First-principles data

r²SCAN run on tetragonal NiCu (I4_1/amd, #141) finished: calculated energy gap = 0.0 eV